First-principles data

RPBE gives an isolated Mn adatom on O-covered W(110) (0.5 ML O in threefold hollows, 2×1 structure) (reacted surface configurations included) (remark: the same calculation in r2SCAN+rVV10 missed its lab check; it reacts with the surface, and a lower structure may well be missing) a −E_ads, relative to the free atom (positive for stable adsorption) of 2.17 eV.

HSE06+D3(BJ)//r²SCAN+rVV10 predicts that a lone Nb adatom on the CH3-terminated Si(111) surface, one CH3 per top-layer Si atom (not reacted with the substrate) (remark: the same calculation in r2SCAN+rVV10 missed its lab check; an atom lies within the surface) has a −E_ads, relative to the free atom (positive for stable adsorption) of 2.97 eV.

r²SCAN+rVV10 gives a single Co adatom on bare AlN(10-10) (unreacted with the surface) (remark: this method missed its lab check) a −E_ads, relative to the free atom (positive for stable adsorption) of 2.72 eV.

RPBE predicts that a single Ta adatom on bare C54-TiSi2(001) (reacted surface configurations included) (remark: the same calculation in r2SCAN+rVV10 missed its lab check; may include a change of the surface itself; it reacts with the surface, and a lower structure may well be missing; the thin slab distorts; the surface is metastable, as it has a lower form) has a −E_ads, relative to the free atom (positive for stable adsorption) of 8.06 eV.

DFT-PBEsol gives a single Ti adatom on α-cristobalite SiO2(101) with 2.4 OSiMe3 and 2.4 OH per nm² (not reacted with the substrate) (remark: the same calculation in r2SCAN+rVV10 missed its lab check; may include a change of the surface itself; an atom lies within the surface) a −E_ads, relative to the free atom (positive for stable adsorption) of 1.02 eV.

rev-vdW-DF2 predicts that a single Ir adatom on hydroxylated monoclinic HfO2(-111), with 2.3 terminal OH and 2.3 bridging OH per nm² (reacted surface configurations included) (remark: the same calculation in r2SCAN+rVV10 missed its lab check; it reacts with the surface, and a lower structure may well be missing) has a −E_ads, relative to the free atom (positive for stable adsorption) of 4.22 eV.

DFT-PBEsol gives a single Pd atom adsorbed on clean InP(110) (reacted surface configurations included) (remark: the same calculation in r2SCAN+rVV10 missed its lab check; an atom lies within the surface; it reacts with the surface, and a lower structure may well be missing) a −E_ads, relative to the free atom (positive for stable adsorption) of 4.13 eV.